Calculated properties

When the reaction O-H* + Hf(NEtMe)4 → O-Hf(NEtMe)3* + HNEtMe (Hf(NEtMe)4 = tetrakis(ethylmethylamido)hafnium) at a full inhibitor layer of trimethoxy(propyl)silane (bound by Si(nPr)(OMe)3 + H* → SiC5H13O2* + CH4O; 2.8 per nm²), less one molecule per cell, on amorphous SiO2 with 4.1×10¹⁴ OH/cm² (1.45 nm² supercell) is calculated with optB88-vdW//r2SCAN+rVV10 (remark: not checked against measurements; one patch of a glass that a learned potential made; the slab has a lower form), the energy change of reaction from isolated reactants to adsorbed products is -1.85 eV and the overall reaction energy, separated reactants to separated products is -0.96 eV.